Simulation summary

r2SCAN gives GaNi6Si (P4/mmm) a formation energy from the elements of -0.4 eV atom⁻¹. LDA predicts that ZrCrSb (Pnma) (remark: doubtful: it includes the strain energy of another functional's geometry) has a formation energy from the elements of -0.2 eV atom⁻¹. LDA gives SrW2Se6 (C2/m) (remark: doubtful: it includes the strain energy of another functional's geometry) a formation energy from the elements of -0.6 eV atom⁻¹. r2SCAN gives Pb5CdSe6 (C2/m) a formation energy from the elements of -0.7 eV atom⁻¹.